formula	system	functional	remark	result
As2Se3 (amorphous)	one NO molecule, bottleneck geometry for a single cell: centre to nearest atom of the empty glass 1.83 Å, shortest guest–glass separation N···Se 2.56 Å	r2SCAN on r2SCAN+rVV10 geometries	not checked against measurements; a learned potential made the glass; the search can miss sites where the gas takes an electron or reacts; a lower path may be missing	activation energy of permeability (peak of the lowest-barrier path across the glass, gas-phase reference) 0.83 eV; activation energy for diffusion, from the most stable site to the top of the easiest path through the glass 0.89 eV
Na2Si2O5 (amorphous)	one He atom	rev-vdW-DF2 on r2SCAN+rVV10 geometries	not checked against measurements; a learned potential made the glass; in some cells the top is approximate, as no saddle converged	5-cell median of the bottleneck energy on the easiest permeation path through the glass, relative to the permeant in vacuum 0.67 eV; median diffusion activation energy ED (5 cells, maximum along the most favourable pathway through the glass, measured from the most stable site) 0.68 eV
amorphous hydrogenated silicon carbonitride (a-SiCN:H) containing 21 at.% hydrogen (Si46N32C26H28 model)	one CH4 molecule, at one cell's bottleneck, in a ring of 10 Si, 6 C and 4 N atoms, centred 1.82 Å from the nearest atom of the undisturbed glass, closest contact H to H 1.73 Å	r2SCAN on r2SCAN+rVV10 geometries	not checked against measurements; the glass is a bond-switching model; for the intact gas, which may also react with the glass	activation energy of permeability (peak of the lowest-barrier path across the glass, gas-phase reference) 1.28 eV
La2Si2O7 (amorphous)	one triplet O2 molecule, at one cell's bottleneck, in a ring of 2 La, 2 Si and 4 O atoms, centred 2 Å from the nearest atom of the undisturbed glass, closest contact O to O 2.37 Å	PBE0-D3(BJ) on r2SCAN+rVV10 geometries	not checked against measurements; a learned potential made the glass; bonds of the glass change; the search can miss sites where the gas takes an electron or reacts; a lower path may be missing	activation energy of permeability (peak of the lowest-barrier path across the glass, gas-phase reference) 2.17 eV; activation energy for diffusion, from the most stable site to the top of the easiest path through the glass 1.75 eV
MgSiO3 (amorphous)	one triplet O2 molecule, at one cell's bottleneck, in a ring of 2 Mg, 4 Si and 6 O atoms, centred 2 Å from the nearest atom of the undisturbed glass, closest contact O to O 2.31 Å	rev-vdW-DF2 on r2SCAN+rVV10 geometries	not checked against measurements; a learned potential made the glass; bonds of the glass change; the search can miss sites where the gas takes an electron or reacts; a lower path may be missing	activation energy of permeability (peak of the lowest-barrier path across the glass, gas-phase reference) 2.61 eV; activation energy for diffusion, from the most stable site to the top of the easiest path through the glass 2.31 eV
borosilicate glass with four B to 15 Si (modelled as Si30B8O72)	one NH3 molecule, at one cell's bottleneck, in a ring of 7 Si, 1 B and 8 O atoms, centred 1.77 Å from the nearest atom of the undisturbed glass, closest contact H to O 2.14 Å	PBE0-D3(BJ) on r2SCAN+rVV10 geometries	not checked against measurements; the glass is a bond-switching model; a lower path may be missing	activation energy of permeability (peak of the lowest-barrier path across the glass, gas-phase reference) 0.44 eV; activation energy for diffusion, from the most stable site to the top of the easiest path through the glass 1.67 eV
GeS2 (amorphous)	one Ne atom, bottleneck geometry for a single cell: centre to nearest atom of the empty glass 2.5 Å, shortest guest–glass separation Ne···S 2.80 Å	PBE0-D3(BJ) on r2SCAN+rVV10 geometries	not checked against measurements; a learned potential made the glass; the top is approximate, as no saddle converged	activation energy of permeability (peak of the lowest-barrier path across the glass, gas-phase reference) 0.38 eV; activation energy for diffusion, from the most stable site to the top of the easiest path through the glass 0.45 eV
TiSi2O6 (amorphous)	one NH3 molecule, at one cell's bottleneck, in a ring of 1 Ti, 5 Si and 6 O atoms, centred 1.66 Å from the nearest atom of the undisturbed glass, closest contact H to O 1.76 Å	PBE0-D3(BJ) on r2SCAN+rVV10 geometries	not checked against measurements; a learned potential made the glass; one of the path's saddles is unconfirmed, so the barrier may be too low; a lower path may be missing	activation energy of permeability (peak of the lowest-barrier path across the glass, gas-phase reference) 0.36 eV; activation energy for diffusion, from the most stable site to the top of the easiest path through the glass 1.26 eV
SnO2 (amorphous)	one Kr atom, at one cell's bottleneck, in a ring of 5 Sn and 5 O atoms, centred 1.62 Å from the nearest atom of the undisturbed glass, closest contact Kr to O 2.47 Å	PBE0-D3(BJ) on r2SCAN+rVV10 geometries	not checked against measurements; a learned potential made the glass; bonds of the glass change	activation energy of permeability (peak of the lowest-barrier path across the glass, gas-phase reference) 4.96 eV; activation energy for diffusion, from the most stable site to the top of the easiest path through the glass 4.69 eV
In2O3 (amorphous)	one He atom	rev-vdW-DF2 on r2SCAN+rVV10 geometries	not checked against measurements; a learned potential made the glass; in some cells a lower path may be missing	5-cell median of the bottleneck energy on the easiest permeation path through the glass, relative to the permeant in vacuum 1.91 eV; median diffusion activation energy ED (5 cells, maximum along the most favourable pathway through the glass, measured from the most stable site) 1.40 eV
GeSe2 (amorphous)	one triplet O2 molecule	r2SCAN+rVV10	not checked against measurements; a learned potential made the glass; the search can miss sites where the gas takes an electron or reacts; in some cells the top is approximate, as no saddle converged	5-cell median of the bottleneck energy on the easiest permeation path through the glass, relative to the permeant in vacuum 0.40 eV; E_top − E_gas for permeation, ZPE included (highest point of the easiest path through the glass above the free-gas level, 5-cell median) 0.42 eV; median diffusion activation energy ED (5 cells, maximum along the most favourable pathway through the glass, measured from the most stable site) 0.66 eV; ZPVE-corrected diffusion energy barrier (top of the easiest percolation path through the glass, lowest-energy site taken as zero, median over 5 cells) 0.67 eV
CaMgSi2O6 (amorphous)	one H2O molecule, at one cell's bottleneck, in a ring of 4 Ca, 1 Si and 5 O atoms, centred 1.83 Å from the nearest atom of the undisturbed glass, closest contact H to O 1.47 Å	r2SCAN+rVV10	not checked against measurements; a learned potential made the glass; bonds of the glass change; for the intact gas, which may also react with the glass	activation energy of permeability (peak of the lowest-barrier path across the glass, gas-phase reference) 0.28 eV; activation energy for diffusion, from the most stable site to the top of the easiest path through the glass 1.34 eV; ΔE_ZPE for the barrier to permeation 0.12 eV
amorphous SiO_x (x = 1.75) in a supercell of composition Si40O70	one He atom, at one cell's bottleneck, in a ring of 7 Si and 6 O atoms, centred 2.45 Å from the nearest atom of the undisturbed glass, closest contact He to O 2.52 Å	PBE0-D3(BJ) on r2SCAN+rVV10 geometries	not checked against measurements; the glass is a bond-switching model	activation energy of permeability (peak of the lowest-barrier path across the glass, gas-phase reference) 0.06 eV; activation energy for diffusion, from the most stable site to the top of the easiest path through the glass 0.12 eV
MgAl2O4 (amorphous)	one Ne atom, at one cell's bottleneck, in a ring of 2 Al, 2 Mg and 4 O atoms, centred 1.2 Å from the nearest atom of the undisturbed glass, closest contact Ne to Mg 1.93 Å	r2SCAN on r2SCAN+rVV10 geometries	not checked against measurements; a learned potential made the glass; bonds of the glass change	activation energy of permeability (peak of the lowest-barrier path across the glass, gas-phase reference) 2.53 eV; activation energy for diffusion, from the most stable site to the top of the easiest path through the glass 2.13 eV
hydrogenated amorphous silicon (a-Si:H) containing 10% hydrogen (H12Si108 supercell)	one Xe atom, at one cell's bottleneck, in a ring of 12 Si atoms, centred 2.44 Å from the nearest atom of the undisturbed glass, closest contact Xe to Si 2.78 Å	rev-vdW-DF2 on r2SCAN+rVV10 geometries	not checked against measurements; a learned potential made the glass; one of the path's saddles is unconfirmed, so the barrier may be too low; a lower path may be missing	activation energy of permeability (peak of the lowest-barrier path across the glass, gas-phase reference) 5.78 eV; activation energy for diffusion, from the most stable site to the top of the easiest path through the glass 6.01 eV
hydrogenated silicon-rich silicon nitride (SRN, a-SiN:H, H atomic fraction 13%) represented by Si52N56H16	one NH3 molecule, at one cell's bottleneck, in a ring of 8 Si and 7 N atoms, centred 1.47 Å from the nearest atom of the undisturbed glass, closest contact H to H 1.57 Å	rev-vdW-DF2 on r2SCAN+rVV10 geometries	not checked against measurements; the glass is a bond-switching model; for the intact gas, which may also react with the glass; one of the path's saddles is unconfirmed, so the barrier may be too low; a lower path may be missing	activation energy of permeability (peak of the lowest-barrier path across the glass, gas-phase reference) 3.28 eV; activation energy for diffusion, from the most stable site to the top of the easiest path through the glass 3.84 eV
LaAlO3 (amorphous)	one H2 molecule	r2SCAN on r2SCAN+rVV10 geometries	not checked against measurements; a learned potential made the glass; for the intact gas, which may also react with the glass; in some cells the gas reacts beyond the saddle, or a lower path may be missing	5-cell median of the bottleneck energy on the easiest permeation path through the glass, relative to the permeant in vacuum 1.43 eV
HfAl2O5 (amorphous)	one H2 molecule, at one cell's bottleneck, in a ring of 3 Al, 2 Hf and 5 O atoms, centred 1.59 Å from the nearest atom of the undisturbed glass, closest contact H to O 1.93 Å	r2SCAN+rVV10	not checked against measurements; a learned potential made the glass; bonds of the glass change; for the intact gas, which may also react with the glass	activation energy of permeability (peak of the lowest-barrier path across the glass, gas-phase reference) 1.90 eV; activation energy for diffusion, from the most stable site to the top of the easiest path through the glass 1.56 eV; ΔE_ZPE for the barrier to permeation 0.19 eV
GeSe (amorphous)	one He atom, bottleneck geometry for a single cell: centre to nearest atom of the empty glass 2.5 Å, shortest guest–glass separation He···Se 2.78 Å	rev-vdW-DF2 on r2SCAN+rVV10 geometries	not checked against measurements; a learned potential made the glass	activation energy of permeability (peak of the lowest-barrier path across the glass, gas-phase reference) 0.32 eV; activation energy for diffusion, from the most stable site to the top of the easiest path through the glass 0.36 eV
Ga2O3 (amorphous)	one Ar atom, bottleneck geometry for a single cell: centre to nearest atom of the empty glass 1.81 Å, shortest guest–glass separation Ar···O 2.50 Å	r2SCAN+rVV10	not checked against measurements; a learned potential made the glass; bonds of the glass change; what the saddle joins is unconfirmed; a lower path may be missing; the top is approximate, as no saddle converged	activation energy of permeability (peak of the lowest-barrier path across the glass, gas-phase reference) 5.06 eV; activation energy for diffusion, from the most stable site to the top of the easiest path through the glass 4.10 eV; ΔE_ZPE for the barrier to permeation 0.03 eV